Simulation summary

DFT-r2SCAN gives ScTi3N4 (space group Cmmm) a bulk modulus K of 274 GPa.
DFT-r2SCAN gives monoclinic Ni$_{4}$Zn$_{3}$Ga$_{2}$ (space group C2/m, no. 12) a bulk modulus K of 160 GPa.